Computed values

Q: What does DFT-HSE06 give for a bismuth-for-selenium substitution (site 3 of 3) in copper zinc silicon selenide in Pmn21, orthorhombic (substitution level 1/16) (remark: doubtful)?
A: The calculated widest gap near the Fermi level is 0.795 eV.
In experiments on undoped Cu2ZnSiSe4 (wurtz-stannite, Pmn21), the band gap is 2.2 eV (300 K, indirect).

Task: estimate the DFT-r2SCAN result for a (11-20)-oriented RbTlS surface in P3m1, trigonal (10.7 Å thick film).
Answer: calculated band gap 1.93 eV